Computed values

| crystal | functional | remark | minimum energy thermochemically required for the reaction at 0 K [eV] |
|---|---|---|---|
| the gas-phase dissociative ionization e⁻ + Mo(CO)(PH3) → Mo(PH3) + CO⁺ + 2 e⁻ | PBE0-D3(BJ)//ωB97X-D3(BJ) | not checked against measurements; a ground state's spin is unsure; a species has a lower, rearranged form; the neutral has a lower form | 15.47 |